Simulation summary

Calculations on AgGa5Se4S4 (P-4) with r2SCAN yield a total magnetic moment per atom of 0.0 Bohr magnetons per atom.